With r²SCAN-D4//ωB97X-D3(BJ), we obtain for the product complex of the gas-phase ligand exchange RuF5 + SiCl4 → RuClF4 + SiCl3F (quartet) (remark: not checked against measurements) a H_rel (298 K, separated reactants as zero) of -158.4 kJ mol⁻¹. Calculations on the reaction ZnCl2* → Zn vacancy + ZnCl2(g) at a top Zn atom (originally bonded to 5 F) on ZnF₂(101) (1.32 nm² cell) with rev-vdW-DF2//r²SCAN+rVV10 (remark: not checked against measurements; a state may be metastable) yield a ΔE_des of the etch product of 2.46 eV. With HSE06 on r²SCAN geometries, we obtain for an In atom (bonded to 6 O; 3.64 Å from the defect) at an O vacancy (charge +2; the missing O was bonded to 3 In and 1 Zn; nearest metals In at 2.5 Å, In at 2.6 Å, Zn at 2.7 Å, In at 2.9 Å and In at 3.4 Å) in amorphous In-Ga-Zn oxide (In:Ga:Zn = 3:1:1) (remark: such values missed their lab check, which had only other elements; a learned potential made the glass) a ¹¹⁵In NQCC (C_Q) of -281 MHz. With HSE06 ΔSCF on r²SCAN geometries, we obtain for an In atom (with a share of the trapped electrons; neighbours O at 2.11, 2.21, 2.30 and 2.38 Å; nearest metal Zn at 2.86 Å; 1.42 Å from the defect) at an O vacancy with one H 4.1 Å away (charge -1; as H on metal; the missing O was bonded to 1 In and 3 Zn; the metals nearest to the vacant site are In at 1.4 Å, Zn at 1.8 Å, Zn at 2.1 Å, Zn at 2.7 Å and Zn at 3.3 Å) in In-Zn-O in the amorphous phase (In:Zn at. ratio 1:3) (remark: not checked against measurements; a learned potential made the glass; it may ionize in a larger cell; metals trap two of the electrons, and in HSE06 such forms are almost never as stable as charge +1; without the cell's charged background, about 0.2 eV higher per unit of positive charge) a ΔBE(In 3d) relative to the In mean in the defect-free film of -0.63 eV. With rev-vdW-DF2, we obtain for IrCl(CO)₃(ads) on (Al,Ir)-terminated IrAl(110) with Cl preadsorbed at 5.9 nm⁻² (1.02 nm² cell) (remark: the layer rearranges into a higher form than its reference, and a lower one may exist; an adsorbed state may be short-lived) a Bader charge on the adsorbate (net) of -1.02 e, an adsorption-induced work function shift Δφ of 0.56 eV and a highest harmonic vibrational frequency of the adsorbate of 2036 1/cm. With PBEsol, we obtain for randomly distributed substitutional Cu on Ta sites in Ta in Im3̄m (3.0 per 100 lattice sites) a typical Cu–Cu nearest-neighbor distance of 4.69 Å, a typical nearest-neighbor distance from Cu to Ta of 2.80 Å and a typical Ta–Ta nearest-neighbor distance of 2.81 Å. Calculations on an Se-substituted two-Si-backed N dangling bond in the interface region of Si₄O₅N₂ on Si(001) (3.7 Å into the amorphous Si4O5N2 from interface 2) with HISS (remark: one site in one model; not checked against measurements) yield a passivation reaction energy (negative if exothermic) exchanging atoms with trigonal Se and N2 molecules (Fermi level at mid-gap of Si) of -0.83 eV. Calculations on phosphorus at an interstitial site (Pᵢ) in Ta₂N in P3̄1m (most stable site, P takes a site of N and pushes that atom out, P next to 6 Ta, host N displaced off the lattice sites) with r2SCAN yield a P Bader charge of -1.68 e and a phosphorus atomic volume V from Bader partitioning of 15.9 Å³. With transition-state theory on HSE06//r²SCAN+rVV10 with r²SCAN+rVV10's prefactor, we obtain for a single Zr adatom on bare MgO(100) (remark: the same calculation in r2SCAN+rVV10 missed its lab check on barriers; functionals disagree on its spin) a hop frequency per pathway in the easiest direction at 25 °C of 14 s⁻¹, a hop frequency per pathway in the easiest direction at 100 °C of 2500 s⁻¹, a hop frequency per pathway in the easiest direction at 250 °C of 900000 s⁻¹ and a hop frequency per pathway in the easiest direction at 400 °C of 2.4e+07 s⁻¹. With LAK on r²SCAN geometries, we obtain for an O atom (bonded to 4 In; 3.62 Å from the defect) at interstitial H (charge -1; as a hydroxyl; nearest metals Zn at 2.6 Å, In at 2.6 Å, In at 2.7 Å, In at 2.8 Å and In at 2.8 Å) in In-Zn-O in the amorphous phase (In:Zn at. ratio 5:1) (remark: such values missed their lab check; a learned potential made the glass; it may ionize in a larger cell; metals trap two of the electrons, and in HSE06 such forms are almost never as stable as charge +1; includes a lasting rearrangement of the glass) a ¹⁷O NMR quadrupolar coupling parameter C_Q of 1.92 MHz. With r²SCAN with HSE06 band edges, we obtain for a bismuth atom occupying a sulfur lattice site (BiS) in cubic ZnS (with the pure elements as reservoirs) (remark: not checked against measurements) a formation energy ΔEf with the Fermi level at the center of the bandgap of 4.18 eV and a thermodynamically stable charge state at EF = E_VBM + Eg/2 of 0.00 e. With optB88-vdW//rev-vdW-DF2, we obtain for the reaction cyclo[C(CH3)N(CH3)SiH2N(CH3)]* → SiH2N(C(CH3)(NCH3))(CH3)* on Ni/Si-terminated NiSi(010) (axes b < a < c) (remark: the same calculation in rev-vdW-DF2 missed its lab check) a transition-state energy relative to the adsorbed reactant of 0.42 eV. With r2SCAN, we obtain for an O atom (bonded to 1 In and 3 Zn; 3.16 Å from the defect) at an O vacancy (charge +2; the missing O was bonded to 4 Zn; nearest metals Zn at 2.1 Å, Zn at 2.4 Å, Zn at 2.5 Å, Zn at 3.1 Å and Zn at 3.2 Å) in amorphous In-Zn oxide (In:Zn = 1:5) (remark: such values missed their lab check; a learned potential made the glass; includes a lasting rearrangement of the glass) a ¹⁷O NMR quadrupolar coupling parameter C_Q of 4.64 MHz and an asymmetry ηQ of the quadrupole coupling tensor of 0.19. Calculations on AlN (P63mc) with Si on 2.78% of the Al sites (1.3×10²¹ cm⁻³) (periodic array of neutral dopants, at the undoped r2SCAN lattice, site symmetry m, no spin-orbit coupling) with HSE06 on r²SCAN geometries (remark: not checked against measurements; another form is close in energy, and other methods may prefer it) yield a ΔEV on doping (host-core aligned) of -0.028 eV, a valence-band-edge spectral weight after doping of 98 %, a VBM weight on Si of 0.3 %, a spin splitting at the top of the valence band (E_minority − E_majority) of 0.011 eV, a shift of the conduction band minimum on doping, referenced to the host atomic cores of -0.017 eV and a spectral weight retained by the conduction band edge of 79 %. Calculations on the rupture of the Ti–N bond of Ti(OH)₃-NHTi(OH)₃ (a molecular model of the oxidised surface of titanium nitride) by the H₂PO₄⁻ anion in water (3 further explicit waters, etchant at 1 mol/L, a path on which the metal first binds the new group) with ωB97M-V/SMD//B3LYP-D4 (remark: this method missed its lab check; a lower path may exist; another path, with a much lower barrier, may be taken instead; the metal has fewer neighbors than in many solids, so may react far more easily than its film; the metal may hold too few waters; ωB97M-V's barriers on metals are below measured ones; forms with a further bridge, which can be much lower, were left out) yield a base-10 logarithm of the per-bond Eyring rate in s⁻¹ at 25 °C and an etchant concentration of 1 mol L⁻¹ of 6.4. With rev-vdW-DF2, we obtain for H at a subsurface interstitial site of the N-terminated ε-phase TaN(101̄1) surface (1.2 H atoms/nm², most stable site 2.15 to 4.3 Å deep) a vibrational wavenumber of H in the frozen host (lowest of its three modes) of 1183 1/cm, a H local vibrational mode (LVM) frequency, middle of three, host frozen of 1208 1/cm and a largest of the three hydrogen vibration frequencies in the rigid-lattice approximation of 1453 1/cm.